{"formula": "gaseous Si(tBu)F3", "case": "name: (tert-butyl)trifluorosilane", "xc": "binary-encounter-Bethe (BEB) theory on G0W0 levels//ωB97X-D3(BJ)", "remark": "not checked against measurements", "total electron impact ionisation cross-section at 12 eV [Å²]": 0.0636, "total electron impact ionisation cross-section at 15 eV [Å²]": 0.879, "total electron impact ionisation cross-section at 20 eV [Å²]": 3.90, "total electron impact ionisation cross-section at 30 eV [Å²]": 9.39, "total electron impact ionisation cross-section at 50 eV [Å²]": 14.5, "total electron impact ionisation cross-section at 70 eV [Å²]": 16.1}